Simulation summary

N vacancy in the vicinity of the a-Si3N4/a-Al2O3 interface, 3.1 Å into the amorphous Si3N4 from interface 2, at a site bonded to 3 Si by HISS (remark: one site in one model; shallow levels aren't counted) => equilibrium charge state for EF = E_VBM of a-Si3N4 3 e, stable charge state with the Fermi level at the conduction band minimum of a-Si3N4 -1 e
interstitial N near the interface of SiO2 on Si3N4, 5.9 Å into the amorphous Si3N4 from interface 1, bonded to 3 Si at charge +1, bonded to 3 Si at charge -1 by HISS (remark: one site in one model; shallow levels aren't counted; the defect moves or rebonds away from this site) => equilibrium charge state for EF = E_VBM of a-Si3N4 1 e, stable charge state with the Fermi level at the conduction band minimum of a-Si3N4 -1 e